monoclinic ZrO2 in P21/c, Hf on Zr's site next to interstitial O, charge -1, spin 1/2, about C1 symmetry, nucleus: Zr with 8 O at 2.06 to 2.37 Å, 2.35 Å from the atom with the most spin | DD-PBE0 on HSE06 geometries (remark: this charge is never the stable one) | e²qQ/h (⁹¹Zr) -33.4 MHz | Voronoi spin population of the atom -0.005 electrons
HfZrO4 in Pc, #7, Y(Zr)–H(i), polar orthorhombic phase, Hf and Zr in alternate (001) planes, charge -1, spin 1/2, about C1 symmetry, nucleus: Zr with 7 O at 2.05 to 2.25 Å, 3.53 Å from the atom with the most spin | DD-PBE0 on HSE06 geometries (remark: not checked against measurements; this charge is never the stable one) | e²qQ/h (⁹¹Zr) -22.5 MHz